Calculated properties

Q: What does HSE06 on r2SCAN geometries give for an H atom (of a hydroxyl; nearest O at 0.972 and 2.23 Å; its O has Ga at 1.88 Å (which has 4 O), Ga at 2.04 Å (3 O)) at interstitial H (charge -1; as a hydroxyl; nearest metals Ga at 2.4 Å, Ga at 2.5 Å, In at 3.1 Å, Ga at 3.3 Å and Ga at 3.3 Å) in amorphous 1:2:1 indium-gallium-zinc oxide (remark: such values missed their lab check, which had only other elements; a learned potential made the glass; metals trap two of the electrons, and in HSE06 such forms are almost never as stable as charge +1; includes a lasting rearrangement of the glass)?
A: The ²H C_Q is 0.283 MHz and the electric-field-gradient (EFG) asymmetry η is 0.03.

Q: What does LAK on r2SCAN geometries give for an H atom (neighbours Ga at 1.53 Å (which has 3 O), In at 2.31 Å (6 O); nearest O at 2.46 and 2.47 Å) at an O vacancy with one H 4.1 Å away (charge -1; as H on metal; the missing O was bonded to 1 In and 2 Ga; the metals nearest to the vacant site are In at 1.6 Å, In at 1.6 Å, In at 2.9 Å, In at 3.2 Å and Ga at 3.5 Å) in In-Ga-O in the amorphous phase (In:Ga at. ratio 2:1) (remark: such values missed their lab check, which had only other elements; a learned potential made the glass; metals trap two of the electrons, and in HSE06 such forms are almost never as stable as charge +1)?
A: The ²H C_Q is 0.091 MHz and the electric-field-gradient (EFG) asymmetry η is 0.21.

Task: estimate the r²SCAN result for an H atom (neighbours Ga at 1.60 Å (which has 3 O), Ga at 2.05 Å (5 O); nearest O at 2.58 and 2.64 Å) at interstitial H (charge -1; as H on metal; nearest metals Ga at 1.6 Å, Ga at 2.0 Å, Ga at 3.1 Å, Ga at 3.6 Å and Ga at 3.6 Å) in amorphous Ga2O3 (remark: such values missed their lab check, which had only other elements; a learned potential made the glass; usually not the lowest form at this charge).
Answer: ²H C_Q 0.057 MHz and electric-field-gradient (EFG) asymmetry η 0.43

Task: estimate the r²SCAN result for an H atom (of a hydroxyl; nearest O at 0.989 and 1.85 Å; its O has Ga at 1.90 Å (which has 4 O), In at 2.24 Å (6 O), In at 2.57 Å (4 O)) at interstitial H (charge -1; as a hydroxyl; nearest metals Ga at 2.4 Å, Ga at 2.8 Å, Zn at 2.8 Å, In at 2.9 Å and In at 3.1 Å) in amorphous 2:3:1 indium-gallium-zinc oxide (remark: such values missed their lab check, which had only other elements; a learned potential made the glass; it may ionize in a larger cell; metals trap two of the electrons, and in HSE06 such forms are almost never as stable as charge +1; includes a lasting rearrangement of the glass).
Answer: ²H C_Q 0.227 MHz and electric-field-gradient (EFG) asymmetry η 0.08

Task: estimate the LAK on r2SCAN geometries result for an H atom (of a hydroxyl; nearest O at 0.989 and 2.60 Å; its O has Ga at 1.91 Å (which has 5 O), Ga at 1.99 Å (5 O)) at interstitial H (charge -1; as a hydroxyl; nearest metals In at 2.4 Å, Ga at 2.4 Å, Ga at 2.5 Å, Ga at 2.8 Å and Ga at 3.1 Å) in In-Ga-O in the amorphous phase (In:Ga at. ratio 1:1) (remark: such values missed their lab check, which had only other elements; a learned potential made the glass; it may ionize in a larger cell; metals trap two of the electrons, and in HSE06 such forms are almost never as stable as charge +1).
Answer: ²H C_Q 0.237 MHz and electric-field-gradient (EFG) asymmetry η 0.02

Task: estimate the LAK on r2SCAN geometries result for an H atom (neighbours In at 1.79 Å (which has 4 O), In at 2.30 Å (4 O); nearest O at 2.61 and 2.76 Å) at an O vacancy with one H 2.3 Å away (charge -1; as H on metal; the missing O was bonded to 3 In and 1 Ga; the metals nearest to the vacant site are In at 1.9 Å, In at 1.9 Å, Ga at 2.1 Å, In at 2.6 Å and Ga at 3.6 Å) in amorphous-phase InGaZnO₄ (remark: such values missed their lab check, which had only other elements; a learned potential made the glass; it may ionize in a larger cell; metals trap two of the electrons, and in HSE06 such forms are almost never as stable as charge +1).
Answer: ²H C_Q 0.052 MHz and electric-field-gradient (EFG) asymmetry η 0.22

Q: What does LAK on r2SCAN geometries give for an H atom (neighbours Zn at 1.67 Å (which has 4 O), In at 1.86 Å (5 O); nearest O at 2.49 and 2.67 Å) at interstitial H (charge -1; as H on metal; nearest metals Zn at 1.7 Å, In at 1.9 Å, In at 2.7 Å, In at 3.1 Å and In at 3.2 Å) in In-Zn-O in the amorphous phase (In:Zn at. ratio 2:1) (remark: such values missed their lab check, which had only other elements; a learned potential made the glass; usually not the lowest form at this charge)?
A: The ²H C_Q is 0.067 MHz and the electric-field-gradient (EFG) asymmetry η is 0.29.